* SrAlInSnO6 (space group R3): PBEsol theoretical bandgap energy 2.00 eV
* IrMnMoNi (space group Pmmm, orthorhombic): PBEsol (remark: doubtful) net magnetic moment μ 0.36 μB per atom
* CaAs2 (space group P21/m): PET-OMAD-S (machine-learned potential) softest optical mode frequency at q = 0 (negative if unstable) 69.74 cm-1
* AgTi₂ (space group I4/mmm, tetragonal), -1% [001] uniaxial strain: TM theoretical bandgap energy 0.00 eV
* AgAl₃Si₂Y₃ (space group P6̄2m, hexagonal): HSE06 second-order elastic constant C44 81.74 GPa, Poisson's ratio ν_H in the Hill approximation 0.230, longitudinal acoustic velocity (polycrystalline average) 5.949 km/s, shear sound speed (polycrystalline) 3.523 km/s, Debye temperature from elastic constants 429.0 K
* PtSSe (space group P3m1), at 2 GPa: r²SCAN+D3(BJ) average DOS within approximately ±0.4 eV of the Fermi level 0.211 states/eV per atom
* Pb₃S₂Se₄Sn₃ (space group C2, monoclinic): HSE06 theoretical bandgap energy 0.32 eV
* C₃HfNTi₃ (space group Amm2, orthorhombic): r2SCAN electron-phonon resistivity at 300 K 15.6 μΩ-cm
* Y5InN6 (space group P2/m), +2.4% biaxial strain in the (010) plane, other dimensions held: PBEsol strain energy E_s 19.56 meV per atom, average of the two in-plane principal stresses (tension taken as positive) 8.811 GPa
* BeS₅Zn₄ (space group I4̄m2, tetragonal): r²SCAN+rVV10 average volume per atom 18.3 Å³/atom
* GeLi₂N₂ (space group I4/mmm, tetragonal): B3PW91 theoretical bandgap energy 2.48 eV
* AgCuGeHgS₄ (space group I4̄, tetragonal): PBEsol shear sound speed (polycrystalline) 1.983 km/s, Debye temperature from elastic constants 241.4 K